a free-standing (001) film of 6 cation layers cut from polar orthorhombic (Pca21) ZrO2, polar axis c, 1×2 cell, with 2 × (OH⁻ added on the positive face and H⁺ added on the negative face), doped with 2 Sc for Zr and 1 O vacancy per 53 Å² cell, dopants in the middle layers / LDA on r2SCAN+rVV10 geometries (remark: not checked against measurements; the doped film is only metastable; includes a lasting rearrangement of the host; includes a rearrangement of a face; sensitive to the arrangement of H; its sign can depend on which middle layer the dopants took) / change on doping in the vacuum-level step (polarization's positive face minus polarization's negative face) -1.31 eV